First-principles data

* Pt7InSb2 (I4/mmm): r²SCAN DOS at the Fermi level 0.29 per eV per atom
* BaMg<sub>3</sub>Ag (P2<sub>1</sub>/m, no. 11): r²SCAN DOS at the Fermi level 0.48 per eV per atom
* Pd<sub>5</sub>Pt<sub>6</sub>Zn (Immm, no. 71): r²SCAN DOS at the Fermi level 1.47 per eV per atom
* Cr2Mn4Zn3C3 (C2/c): r²SCAN DOS at the Fermi level 0.25 per eV per atom
* Zr<sub>6</sub>AlS<sub>2</sub> (Pnnm, no. 58): r²SCAN DOS at the Fermi level 0.55 per eV per atom
* Mg<sub>2</sub>Pt<sub>3</sub>Ga (R-3m, no. 166): r²SCAN DOS at the Fermi level 0.23 per eV per atom
* Sn<sub>3</sub>Se<sub>3</sub>S (P2<sub>1</sub>/m, no. 11): r²SCAN+rVV10 DOS at the Fermi level 0.021 per eV per atom
* Sr<sub>2</sub>Pt<sub>3</sub>AgGa<sub>4</sub> (P-4m2, no. 115): r²SCAN DOS at the Fermi level 0.48 per eV per atom
* Pd2AuBi2 (Immm): r²SCAN DOS at the Fermi level 0.39 per eV per atom
* Sc2IrAl3 (P63/mmc): r²SCAN DOS at the Fermi level 0.25 per eV per atom
* ZrMn<sub>6</sub>Ge<sub>5</sub>Sb (P-6m2, no. 187): r²SCAN DOS at the Fermi level 0.35 per eV per atom
* LaSc3Ni8 (P3m1): r²SCAN DOS at the Fermi level 0.70 per eV per atom